[CCSD(T)//PBE0-D3(BJ)] gas-phase reaction ReO3(OiPr) → ReO3 + OiPr (remark: not checked against measurements): bond dissociation energy at 298 K (as an enthalpy) = 417.8 kJ/mol
[ωB97M-V/SMD//B3LYP-D4] Ge(OSiH3)(SiH3)2-SiH3 + OH⁻(aq) (Ge–Si cleavage, cluster model of SiGe under native oxide), 3 additional explicit H₂O, etchant at 1 mol L⁻¹, associative reaction path (remark: this method missed its lab check): electronic complexation energy (reactant complex minus separated reactants) = -32.7 kJ/mol, ΔE_elec of TS1 (Ge–O formation, H transfer) vs. separated reactants = -36.2 kJ/mol, electronic energy of INT1 (adduct) relative to the isolated reactants = -63.5 kJ/mol, electronic energy of the second intermediate (bond cleaved, new group on the central atom) relative to the separated reactants = 15.5 kJ/mol, electronic energy ΔE of the third TS (transfer of H) measured from the isolated reactants = 36.2 kJ/mol, electronic energy of the product complex relative to the isolated reactants = -60.2 kJ/mol
[ωB97X-D3(BJ)] formation of RhH(SiHCl2)Cl(PF3)2 from RhCl(PF3)2 and SiH2Cl2 by gas-phase oxidative addition: Si–H distance in the product (broken bond) = 2.05 Å, MBO(Si···H) for the cleaved bond in the product = 0.21, length of the newly formed Rh–Si bond in the product = 2.26 Å, Mayer bond order between the newly bonded Rh and Si atoms in the product = 0.99, length of the newly formed Rh–H bond in the product = 1.56 Å, Mayer bond order between the newly bonded Rh and H atoms in the product = 0.73
[one-shot HSE06 on r2SCAN+rVV10 orbitals and geometries] substrate-free ZrO2 film with a thickness of 12 cation layers, cut parallel to the (011) plane of the polar Pca21 crystal, P along c, 1 F⁻ adsorbed on the P+ surface and 1 F substituting for O on the P− surface per 38 Å² (remark: not checked against measurements): surface energy γ (mean of both faces, relative to the crystal and free HF and H2O at 0 K) = 0.82 J/m^2, E_rel w.r.t. bulk monoclinic P21/c, HF(g) and H2O(g) at 0 K = 224.3 meV per cation, total energy of the corresponding bulk phase relative to the bulk m-phase (P21/c) = 62.4 meV per cation
[r2SCAN+rVV10] Si(111):Cl (one Cl atop each top-layer Si atom) at an added Cl coverage of 1.7 per nm², reaction Cl(g) → Cl(surface), 1.15 nm² supercell (remark: this method missed its lab check on metals; a rebuilt layer, which a real surface needn't reach): mean energy of reaction for building up this coverage from zero = -1.75 eV
[r2SCAN + transition-state theory with r2SCAN vibrations] pentamolybdenum trisilicide (Mo5Si3) (No. 140), 0.2 at% Mo above stoichiometry (remark: this method missed its lab check on diffusion in compounds; a lower path may exist): Ea of the formula-unit net-transport diffusivity (not tracer) at 300 °C, ⊥ c = 5.35 eV, common logarithm of the basal-plane net-transport diffusivity (not the tracer value) of whole formula units in cm²/s at 100 °C = -72.2, common logarithm of the basal-plane net-transport diffusivity (not the tracer value) of whole formula units in cm²/s at 300 °C = -47.0, common logarithm of the basal-plane net-transport diffusivity (not the tracer value) of whole formula units in cm²/s at 400 °C = -40.0, pre-exponential factor of the net-transport (non-tracer) diffusion coefficient of whole formula units in the basal plane = 1 cm²/s, diffusional activation volume, net transport of stoichiometric formula units rather than tracer, in-plane (basal) = 1.24 atomic volumes
[r2SCAN+rVV10//rev-vdW-DF2] CH3CHCH2 on the Si-terminated C49-TiSi2(021) surface (a < c < b) (remark: the same calculation in rev-vdW-DF2 missed its lab check): Ead (negative = bound) = -1.32 eV, formation energy ΔEf with respect to gaseous CH4 and H2 = 1.84 eV
[ωB97M(2) with measured sublimation enthalpies and rev-vdW-DF2's formation energy of the solid] reaction Nb(CH3O)5(g) + 2 SiH3N(CH3)2(g) → NbSi2(s) + 2 CH3NCH2(g) + 5 CO(g) + 23/2 H2(g) (remark: the same calculation in ωB97M-V missed its lab check): ΔrH(298 K) = 8.61 eV
[rev-vdW-DF2] CHNH2 adsorbed on the Hf/N-terminated HfN(100) surface (remark: this method missed its lab check): E_form (ref. CH4(g), NH3(g), H2(g)) = 1.56 eV
[dielectric-dependent range-separated hybrid r2SCAN] Cl on N's site in free-standing monolayer h-BN (remark: a further charge may be stable): preferred charge state when the Fermi level lies at the middle of the band gap = 0.00 e, highest thermodynamically stable charge state = 2 e, lowest stable charge state = -1 e
[HSE06 on r2SCAN geometries] amorphous In-Zn oxide (In:Zn = 5:1), O atom (bonded to 2 In and 1 Zn; 3.44 Å from the defect) at interstitial H (charge +1; as a hydroxyl; nearest metals In at 2.4 Å, In at 2.5 Å, In at 2.6 Å, In at 2.8 Å and In at 3.3 Å) (remark: such values missed their lab check; a learned potential made the glass): ¹⁷O quadrupolar coupling constant C_Q = 4.53 MHz
[HISS] an O vacancy near the interface of amorphous Al2O3 on amorphous SiO2, 3.1 Å into the amorphous SiO2 from interface 1, at a site bonded to 2 Si, Fermi level at the VBM of amorphous Al2O3, against O2 molecules (remark: one site in one model; not checked against measurements): formation energy, charge state 0 = 5.59 eV
[transition-state theory on rev-vdW-DF2//r2SCAN+rVV10] bare molybdenum(110), reaction [C6H5N]H* + Mo(NtBu)2(NMe2)2 → [C6H5N]Mo(NtBu)2(NMe2)* + HNMe2 (Mo(NtBu)2(NMe2)2 = bis(tert-butylimido)bis(dimethylamido)molybdenum) at a full inhibitor layer of aniline (bound by aniline → C6H6N* + ½ H2; 2.6 per nm²), lateral cell area 1.54 nm², under 10 Pa of gas (remark: not checked against measurements; from a constrained structure, not a true saddle; with estimated vibrations): log10(r_net / s⁻¹) per site at 150 °C, competing reactions neglected = -16.5, log10(r_net / s⁻¹) per site at 250 °C, competing reactions neglected = -14.6, log10(r_net / s⁻¹) per site at 350 °C, competing reactions neglected = -13.2
[LC-ωPBE-D3(BJ)/SMD//B3LYP-D4 with no outer waters] the aqueous conversion of [RuO2(OH)(H2O)2]⁺ (trigonal bipyramidal, singlet) to [RuO2(OH)(H2O)2]⁺ (trigonal bipyramidal, triplet) (remark: not checked against measurements; a closed shell was kept, though an open one is lower): standard Gibbs energy difference (products − reactants) at 25 °C = -14.8 kJ/mol
[DD-RSH-CAM] rutile MgF2 (P42/mnm), interstitial As (remark: a lower state may be missing; an unsure finite-size correction; the carriers may be the host's own; a charge may not be stable; the host's gap may be too wide; this method missed its lab check): trap level Et − Ev (5+/3+) = 4.62 eV, trap depth Ec − Et (5+/3+) = 9.59 eV
[rev-vdW-DF2] the sublimation Ga2(OtBu)6(s) → Ga2(OtBu)6(g), molecular crystal, space group P-1, 1 formula unit per primitive cell, hypothetical packing copied from the In analogue, an ordered model of a disordered crystal (remark: this method missed its lab check on differences between like compounds): ZPE correction to the sublimation energy = -2.6 kJ/mol
[PBEsol + Boltzmann transport with a constant mean free path] Y3Au2 (P4/mbm), r2SCAN structure (remark: not checked against measurements): orbital MR (B ⊥ I, Bλ = 100 T nm, three-axis average) = 2.3 %, orbital MR (B ⊥ I, Bλ = 1000 T nm, three-axis average) = 57 %, longitudinal orbital magnetoresistance Δρ/ρ at Bℓ = 100 T nm, averaged over three axes = 1.1 %, longitudinal orbital magnetoresistance Δρ/ρ at Bℓ = 1000 T nm, averaged over three axes = 22 %
[scalar-relativistic r2SCAN] an isolated pair of neutral Se and Pd atoms, lowest electronic state found, spin-unrestricted (remark: spin-contaminated, so the true ground state's may differ): excess of α over β electrons at an interatomic distance of 0.3 Å = 0.00
[rev-vdW-DF2] PF3(ads) on (Ni,Si)-terminated NiSi(111) (Si precoverage = 13.0 atoms/nm²), supercell area of 1.54 nm² (remark: this method missed its lab check on clean surfaces; the search may have missed a lower arrangement of the layer; the clean surface's cell may differ in width): weakening of adsorption relative to the clean surface (positive if weaker) = 0.52 eV
[LAK on r2SCAN geometries] amorphous In-Ga-Zn oxide (In:Ga:Zn = 5:1:6), O atom (bonded to 3 In and 1 Zn; 2.61 Å from the defect) at an O vacancy (charge +2; the missing O was bonded to 2 In and 2 Zn; nearest metals Zn at 2.0 Å, Zn at 2.4 Å, In at 2.4 Å, In at 2.7 Å and Zn at 3.0 Å) (remark: such values missed their lab check; a learned potential made the glass): ¹⁷O quadrupolar coupling constant C_Q = 1.70 MHz
[rev-vdW-DF2] hexafluorobutadiene adsorbed on bare TiN(100), molecularly adsorbed at 0.86 per nm² (remark: partly dissociated, with a bond stretched by over 18%; at best metastable, as a reacted form is lower in r2SCAN+rVV10): min. d(C–Ti), adsorbate C to surface Ti = 2.27 Å
[harmonic transition-state theory on r2SCAN+rVV10//rev-vdW-DF2] the reaction Ru(dmbd)(CO)3* + O* → Ru(CO)3* + CH3C(CH2)C(CH3)CH2O* on Ru(10-15), dmbd: 2,3-dimethylbutadiene (remark: the same calculation in rev-vdW-DF2 missed its lab check on barriers; only an estimate, as no saddle converged): common logarithm of the rate constant of the forward reaction in s⁻¹ per site, at 200 °C and unit coverages = -13.0, common logarithm of the rate constant of the forward reaction in s⁻¹ per site, at 300 °C and unit coverages = -7.9, common logarithm of the rate constant of the forward reaction in s⁻¹ per site, at 400 °C and unit coverages = -4.3, log10 of the backward rate constant in site⁻¹ s⁻¹ at 300 °C and unit coverages = -13.3
[HISS] wurtzite AlN (P63mc), Y on Al's site next to a vacancy of Al, net spin 2 μB at charge -1 and 1 μB at charge -2, in a metastable form at charge -1 (remark: such barriers missed their lab check, and real ones can be far lower): nonradiative hole capture barrier in the Marcus approximation, charge state -2 before capture = 0.88 eV
[HSE06 on r2SCAN geometries] silicon carbide (SiC) (No. 186), interstitial Si at the core of the basal 90° Shockley partial dislocation with Si core atoms, 4H polytype, Burgers vector 1/3⟨1-100⟩, line along ⟨11-20⟩, glide plane (0001), core structure: glide set, with the double-period reconstruction, one defect per 12.3 Å of line (remark: not checked against measurements): ground-state charge of the core-segregated defect with EF at the middle of the band gap = 1 e, stable q (bulk site, EF − EV = Eg/2) = 2 e, +2/+1 charge-state transition energy at the dislocation core, referenced to the bulk valence band edge = 1.29 eV, +1/0 charge-state transition energy at the dislocation core, referenced to the bulk valence band edge = 1.97 eV, 0/-1 charge-state transition energy at the dislocation core, referenced to the bulk valence band edge = 2.56 eV, (+3/+2) transition level above the bulk valence band maximum for the defect in bulk material = 0.87 eV